Calculated properties

| formula | symmetry | case | functional | remark | DOS within ~0.4 eV of EF [states/eV per atom] |
|---|---|---|---|---|---|
| intermetallic Ru6CoCuAl8 | P4/mmm | - | PBEsol | - | 0.633 |
| V-phase AlSc2Si2 | - | - | LDA+SOC | - | 0.374 |
| Pd7AlGe2 | I4/mmm | - | r²SCAN+D3(BJ) | - | 0.284 |
| intermetallic In6Sn | R-3 | Pb-for-Sn substitution (Pb_Sn), site fraction 1/5 | HISS | doubtful | 0.458 |